Q: What does LC-ωPBE-D3(BJ)/SMD//B3LYP-D4 give for the aqueous cleavage of the Si-O bond of Si(SiH3)3-OH (a cluster model of silicon) by HF2⁻ (3 further explicit waters, etchant at 1 mol/L, associative path) (remark: this method missed its lab check; the change with temperature is unreliable)?
A: The log10 of the Eyring rate per bond in s⁻¹ (80 °C, 1 mol/L of etchant) is 2.1.

Q: What does r2SCAN-D4/SMD//B3LYP-D4 give for oxidation by aqueous peracetic acid (PAA) of the Ge–Ge bond in germanium modeled as a GeF3–GeH3 cluster (3 further explicit waters, etchant at 1 mol/L, multistep oxidation) (remark: this method missed its lab check; the change with temperature is unreliable; B3LYP-D4 and ωB97M-V disagree, so the saddle may be misplaced; ωB97M-V's barriers for Ge and SiGe are far above those from measured etch rates)?
A: The log10 of the Eyring rate per bond in s⁻¹ (80 °C, 1 mol/L of etchant) is 5.0.

Q: What does LC-ωPBE-D3(BJ)/SMD//B3LYP-D4 give for Si–Si bond cleavage by aqueous OH⁻ at the (100)-like Si(OH)2-Si edge site of the H-terminated Si10 cage cluster (3 further explicit waters, etchant at 1 mol/L, associative path) (remark: this method missed its lab check; the change with temperature is unreliable)?
A: The log10 of the Eyring rate per bond in s⁻¹ (80 °C, 1 mol/L of etchant) is 2.9.

Q: What does r2SCAN-D4/SMD//B3LYP-D4 give for the aqueous cleavage of the Si-N bond of Si(OH)3-NHSi(CH3)3 (a cluster model of SiCN) by HF (3 further explicit waters, etchant at 1 mol/L, associative path) (remark: this method missed its lab check; the change with temperature is unreliable; ωB97M-V's Si-N barriers are far below those from measured etch rates)?
A: The log10 of the Eyring rate per bond in s⁻¹ (80 °C, 1 mol/L of etchant) is 8.6.

Q: What does ωB97M-V/C-PCM//B3LYP-D4 give for Si–Si oxidation by HO2⁻(aq) in silicon modeled as the Si(OH)2F-SiH3 cluster (3 further explicit waters, etchant at 1 mol/L, multistep oxidation) (remark: this method missed its lab check; the change with temperature is unreliable)?
A: The log10 of the Eyring rate per bond in s⁻¹ (80 °C, 1 mol/L of etchant) is 6.9.

Q: What does r2SCAN-D4/SMD//B3LYP-D4 give for the aqueous-phase Si-Si bond-breaking reaction of HF with Si(GeH3)(SiH3)(OH)-SiH3 (a model compound for SiGe) (3 further explicit waters, etchant at 1 mol/L, associative path) (remark: this method missed its lab check; the change with temperature is unreliable)?
A: The log10 of the Eyring rate per bond in s⁻¹ (80 °C, 1 mol/L of etchant) is -2.1.

Q: What does LC-ωPBE-D3(BJ)/SMD//B3LYP-D4 give for the aqueous cleavage of the In-O bond of In(OH)F(H2O)-OIn(OH)2(H2O) (a cluster model of In2O3) by OH⁻ (3 further explicit waters, etchant at 1 mol/L, hydrolysis) (remark: this method missed its lab check; the change with temperature is unreliable; the metal has fewer neighbors than in many solids, so may react far more easily than its film; the metal may hold too few waters; ωB97M-V's barriers on metals are below measured ones; forms with a further bridge, which can be much lower, were left out)?
A: The log10 of the Eyring rate per bond in s⁻¹ (80 °C, 1 mol/L of etchant) is 7.8.

Task: estimate the r2SCAN-D4/SMD//B3LYP-D4 result for the aqueous cleavage of the Si-N bond of Si(OSiH3)(NH2)2-NHSiH3 (a cluster model of silicon oxynitride) by water (helped by H3PO4) (3 further explicit waters, etchant at 1 mol/L, associative path) (remark: this method missed its lab check; the change with temperature is unreliable; probably overstates the barrier, as another protonated group would leave first; ωB97M-V's Si-N barriers are far below those from measured etch rates).
Answer: log10 of the Eyring rate per bond in s⁻¹ (80 °C, 1 mol/L of etchant) 0.3 and log10 of the Eyring rate per bond in s⁻¹ (160 °C, 1 mol/L of etchant) 2.8

Q: What does LC-ωPBE-D3(BJ)/SMD//B3LYP-D4 give for the aqueous cleavage of the Si-O bond of Si((CH2)3NH2)(OH)2-OSiH3 (a cluster model of a low-k film or a silane's monolayer) by HF with H3O⁺ (3 further explicit waters, etchant at 1 mol/L, its parts already together, associative path) (remark: this method missed its lab check; the change with temperature is unreliable)?
A: The log10 of the Eyring rate per bond in s⁻¹ (80 °C, 1 mol/L of preassociated etchant) is 5.9.

Q: What does LC-ωPBE-D3(BJ)/SMD//B3LYP-D4 give for the aqueous cleavage of the Si-N bond of SiF3-N(SiH3)2 (a cluster model of silicon nitride) by F⁻ (3 further explicit waters, etchant at 1 mol/L, associative path) (remark: this method missed its lab check; the change with temperature is unreliable; ωB97M-V's Si-N barriers are far below those from measured etch rates)?
A: The log10 of the Eyring rate per bond in s⁻¹ (80 °C, 1 mol/L of etchant) is 4.3.

Task: estimate the ωB97M-V/C-PCM//B3LYP-D4 result for the aqueous cleavage of the Sn-O bond of Sn(OH)3-OSn(OH)2CH3 (a cluster model of a tin-oxo resist) by HF2⁻ (3 further explicit waters, etchant at 1 mol/L, a path on which the metal first binds the new group) (remark: this method missed its lab check; the change with temperature is unreliable; another path, with a much lower barrier, may be taken instead; the metal has fewer neighbors than in many solids, so may react far more easily than its film; the metal may hold too few waters; ωB97M-V's barriers on metals are below measured ones; forms with a further bridge, which can be much lower, were left out).
Answer: log10 of the Eyring rate per bond in s⁻¹ (80 °C, 1 mol/L of etchant) 6.8

Task: estimate the PBE0-D3(BJ)/SMD//B3LYP-D4 result for attack of H2O2 on the oxidized zirconium nitride surface model ZrF3-NHZr(OH)3 in water that cleaves Zr–N and leaves O–O intact (3 further explicit waters, etchant at 1 mol/L, a path on which the metal first binds the new group) (remark: this method missed its lab check; the change with temperature is unreliable; the metal has fewer neighbors than in many solids, so may react far more easily than its film; the metal may hold too few waters; ωB97M-V's barriers on metals are below measured ones; forms with a further bridge, which can be much lower, were left out).
Answer: log10 of the Eyring rate per bond in s⁻¹ (80 °C, 1 mol/L of etchant) 6.1

Task: estimate the r2SCAN-D4/SMD//B3LYP-D4 result for the aqueous oxidation of the Si-H bond of SiH-H on an edge of a ten-atom cage cut from silicon and capped with H, as on a (100) face (a cluster model of silicon) by HO2⁻ (3 further explicit waters, etchant at 1 mol/L, multistep oxidation) (remark: this method missed its lab check; the change with temperature is unreliable).
Answer: log10 of the Eyring rate per bond in s⁻¹ (80 °C, 1 mol/L of etchant) 6.3

Q: What does r2SCAN-D4/SMD//B3LYP-D4 give for the aqueous cleavage of the Hf-O bond of Hf(OH)3-OY(OH)2(H2O) (a cluster model of doped or mixed HfO2) by acid hydrolysis with H3O⁺ (3 further explicit waters, etchant at 1 mol/L, hydrolysis) (remark: this method missed its lab check; the change with temperature is unreliable; the metal has fewer neighbors than in many solids, so may react far more easily than its film; the metal may hold too few waters; ωB97M-V's barriers on metals are below measured ones; forms with a further bridge, which can be much lower, were left out)?
A: The log10 of the Eyring rate per bond in s⁻¹ (80 °C, 1 mol/L of etchant) is 8.0 and the log10 of the Eyring rate per bond in s⁻¹ (160 °C, 1 mol/L of etchant) is 9.0.

Task: estimate the LC-ωPBE-D3(BJ)/SMD//B3LYP-D4 result for the aqueous cleavage of the Si-O bond of SiF3-OSO2OH (a cluster model of SiO2 in sulfuric acid) by water (helped by H3PO4) (3 further explicit waters, etchant at 1 mol/L, associative path) (remark: this method missed its lab check; the change with temperature is unreliable; a lower path may exist).
Answer: log10 of the Eyring rate per bond in s⁻¹ (80 °C, 1 mol/L of etchant) 7.6 and log10 of the Eyring rate per bond in s⁻¹ (160 °C, 1 mol/L of etchant) 8.8

Q: What does r2SCAN-D4/SMD//B3LYP-D4 give for the aqueous-phase scission of the Si-O linkage by H3PO4 in the Si(CH3)(OH)2-OH cluster representing a low-κ SiCOH dielectric (3 further explicit waters, etchant at 1 mol/L, associative path) (remark: this method missed its lab check; the change with temperature is unreliable)?
A: The log10 of the Eyring rate per bond in s⁻¹ (80 °C, 1 mol/L of etchant) is 1.5 and the log10 of the Eyring rate per bond in s⁻¹ (160 °C, 1 mol/L of etchant) is 1.6.

Q: What does r2SCAN-D4/SMD//B3LYP-D4 give for the aqueous cleavage of the Hf-O bond of Hf(OH)3-OZr(OH)3 (a cluster model of doped or mixed HfO2) by HF2⁻ (3 further explicit waters, etchant at 1 mol/L, a path on which the metal first binds the new group) (remark: this method missed its lab check; the change with temperature is unreliable; the metal has fewer neighbors than in many solids, so may react far more easily than its film; the metal may hold too few waters; ωB97M-V's barriers on metals are below measured ones; forms with a further bridge, which can be much lower, were left out)?
A: The log10 of the Eyring rate per bond in s⁻¹ (80 °C, 1 mol/L of etchant) is 4.5.

Task: estimate the ωB97M-V/C-PCM//B3LYP-D4 result for the aqueous cleavage of the Si-N bond of Si(NHSiH3)F2-NHSiH3 (a cluster model of silicon nitride) by HF with H3O⁺ (3 further explicit waters, etchant at 1 mol/L, its parts already together, associative path) (remark: this method missed its lab check; the change with temperature is unreliable; ωB97M-V's Si-N barriers are far below those from measured etch rates).
Answer: log10 of the Eyring rate per bond in s⁻¹ (80 °C, 1 mol/L of preassociated etchant) 2.8

Q: What does PBE0-D3(BJ)/SMD//B3LYP-D4 give for the neutral aqueous hydrolysis of Si(OH)F2-F at the Si–F bond (3 further explicit waters, in pure water, associative path) (remark: this method missed its lab check; the change with temperature is unreliable)?
A: The log10 of the Eyring rate per bond in s⁻¹ (80 °C, in pure water) is 6.8 and the log10 of the Eyring rate per bond in s⁻¹ (160 °C, in pure water) is 6.4.

Q: What does LC-ωPBE-D3(BJ)/SMD//B3LYP-D4 give for Si-Si bond oxidation by peracetic acid in water (Si cluster model Si(SiH3)2(OH)-SiH3) (3 further explicit waters, etchant at 1 mol/L, multistep oxidation) (remark: this method missed its lab check; the change with temperature is unreliable)?
A: The log10 of the Eyring rate per bond in s⁻¹ (80 °C, 1 mol/L of etchant) is -4.3.

Task: estimate the r2SCAN-D4/SMD//B3LYP-D4 result for the aqueous oxidation of the Si-H bond of Si(SiH3)(CH3)(OH)-H (a cluster model of silicon with carbon) by H2O2 (3 further explicit waters, etchant at 1 mol/L, multistep oxidation) (remark: this method missed its lab check; the change with temperature is unreliable).
Answer: log10 of the Eyring rate per bond in s⁻¹ (80 °C, 1 mol/L of etchant) -0.9

Q: What does r2SCAN-D4/SMD//B3LYP-D4 give for the aqueous Si(OH)3-Cl + H2O reaction (Si–Cl cleavage assisted by HF) (3 further explicit waters, etchant at 1 mol/L, direct path with no adduct) (remark: this method missed its lab check; the change with temperature is unreliable)?
A: The log10 of the Eyring rate per bond in s⁻¹ (80 °C, 1 mol/L of etchant) is 4.2.

Q: What does LC-ωPBE-D3(BJ)/SMD//B3LYP-D4 give for acid hydrolysis of the Si–O bond in the SiO2 cluster model Si(OH)2F-OSiH3 by aqueous H3O⁺ (2 further explicit waters, etchant at 1 mol/L, associative path) (remark: this method missed its lab check; the change with temperature is unreliable; probably too high, as the hydronium must stay beside the bond)?
A: The log10 of the Eyring rate per bond in s⁻¹ (80 °C, 1 mol/L of etchant) is -0.7 and the log10 of the Eyring rate per bond in s⁻¹ (160 °C, 1 mol/L of etchant) is 0.2.

Task: estimate the DLPNO-CCSD(T)/CBS//B3LYP-D4 plus ωB97M-V/SMD solvation result for the aqueous cleavage of the Si-Ge bond of SiF3-GeH3 (a cluster model of SiGe) by OH⁻ (3 further explicit waters, etchant at 1 mol/L, associative path) (remark: this method missed its lab check; the change with temperature is unreliable; ωB97M-V's barriers for Ge and SiGe are far above those from measured etch rates).
Answer: log10 of the Eyring rate per bond in s⁻¹ (80 °C, 1 mol/L of etchant) 4.4

Task: estimate the r2SCAN-D4/SMD//B3LYP-D4 result for acid hydrolysis of the Sc–O bond in the Sc2O3 cluster model Sc(OH)F(H2O)-OSc(OH)2(H2O) by aqueous H3O⁺ (3 further explicit waters, etchant at 1 mol/L, hydrolysis) (remark: this method missed its lab check; the change with temperature is unreliable; the metal has fewer neighbors than in many solids, so may react far more easily than its film; the metal may hold too few waters; ωB97M-V's barriers on metals are below measured ones; forms with a further bridge, which can be much lower, were left out).
Answer: log10 of the Eyring rate per bond in s⁻¹ (80 °C, 1 mol/L of etchant) 4.9 and log10 of the Eyring rate per bond in s⁻¹ (160 °C, 1 mol/L of etchant) 6.1

Task: estimate the LC-ωPBE-D3(BJ)/SMD//B3LYP-D4 result for the wet-etch step in which aqueous F⁻ breaks the Si-Ge bond of the SiGe cluster model SiH(OH)2-GeH3 (3 further explicit waters, etchant at 1 mol/L, associative path) (remark: this method missed its lab check; the change with temperature is unreliable; ωB97M-V's barriers for Ge and SiGe are far above those from measured etch rates).
Answer: log10 of the Eyring rate per bond in s⁻¹ (80 °C, 1 mol/L of etchant) 3.7

Task: estimate the PBE0-D3(BJ)/SMD//B3LYP-D4 result for the aqueous cleavage of the Sn-O bond of Sn(OH)3-OIn(OH)2(H2O) (a cluster model of an oxide of In, Ga, Zn or Sn, such as IGZO or ITO) by HCl (3 further explicit waters, etchant at 1 mol/L, its parts already together, a path on which the metal first binds the new group) (remark: this method missed its lab check; the change with temperature is unreliable; the metal has fewer neighbors than in many solids, so may react far more easily than its film; the metal may hold too few waters; ωB97M-V's barriers on metals are below measured ones; forms with a further bridge, which can be much lower, were left out).
Answer: log10 of the Eyring rate per bond in s⁻¹ (80 °C, 1 mol/L of preassociated etchant) 4.3

Q: What does PBE0-D3(BJ)/SMD//B3LYP-D4 give for the H3O⁺-assisted cleavage of the Si–N bond of Si(NH2)2F-NH2 (a Si3N4 model cluster) by HF in water (3 further explicit waters, etchant at 1 mol/L, its parts already together, associative path) (remark: this method missed its lab check; the change with temperature is unreliable; a lower path may exist; ωB97M-V's Si-N barriers are far below those from measured etch rates)?
A: The log10 of the Eyring rate per bond in s⁻¹ (80 °C, 1 mol/L of preassociated etchant) is 4.6.

Task: estimate the LC-ωPBE-D3(BJ)/SMD//B3LYP-D4 result for acid hydrolysis of the Ga–P bond in the GaP cluster model Ga(OH)2(H2O)-PH2 by aqueous H3O⁺ (2 further explicit waters, etchant at 1 mol/L, hydrolysis) (remark: this method missed its lab check; the change with temperature is unreliable; the metal has fewer neighbors than in many solids, so may react far more easily than its film; the metal may hold too few waters; ωB97M-V's barriers on metals are below measured ones).
Answer: log10 of the Eyring rate per bond in s⁻¹ (80 °C, 1 mol/L of etchant) 4.5 and log10 of the Eyring rate per bond in s⁻¹ (160 °C, 1 mol/L of etchant) 6.0

Q: What does r2SCAN-D4/SMD//B3LYP-D4 give for the H3O⁺-assisted cleavage of the Si–N bond of Si(NH2)2(OH)-NH2 (a Si3N4 model cluster) by HF in water (3 further explicit waters, etchant at 1 mol/L, its parts already together, associative path) (remark: this method missed its lab check; the change with temperature is unreliable; another path, with a much lower barrier, may be taken instead; ωB97M-V's Si-N barriers are far below those from measured etch rates)?
A: The log10 of the Eyring rate per bond in s⁻¹ (80 °C, 1 mol/L of preassociated etchant) is 5.6.

Task: estimate the r2SCAN-D4/SMD//B3LYP-D4 result for the aqueous-phase scission of the Si-O linkage by OH⁻ in the Si(CH3)3-OSiH3 cluster representing an organosilicate low-κ dielectric (3 further explicit waters, etchant at 1 mol/L, associative path) (remark: this method missed its lab check; the change with temperature is unreliable).
Answer: log10 of the Eyring rate per bond in s⁻¹ (80 °C, 1 mol/L of etchant) 0.8

Task: estimate the PBE0-D3(BJ)/SMD//B3LYP-D4 result for H2PO4⁻-promoted hydrolytic scission of the Si–N bond of the Si3N4 model cluster Si(NH2)2F-NHSiH3 in water (3 further explicit waters, etchant at 1 mol/L, associative path) (remark: this method missed its lab check; the change with temperature is unreliable; ωB97M-V's Si-N barriers are far below those from measured etch rates).
Answer: log10 of the Eyring rate per bond in s⁻¹ (80 °C, 1 mol/L of etchant) 6.2 and log10 of the Eyring rate per bond in s⁻¹ (160 °C, 1 mol/L of etchant) 5.5